1. bare β-Si3N4(0001), surface Si atom (bonded to 3 N, and to N of the adsorbate; 0.2 Å below the adsorbate-free surface's top heavy atom; one of 3 alike) beside reacted Ti(NMe2)4 (split into C6H18N3Ti (on N and Si) and C2H6N (on Si)), coverage 0.67 per nm²: r2SCAN+rVV10 (remark: the surface is metastable, as it has a lower form; other products may be lower) shortest bond length Si-N 1.72 Å, longest bond length Si-N 1.80 Å, bond length Si-N (to the adsorbate) 1.76 Å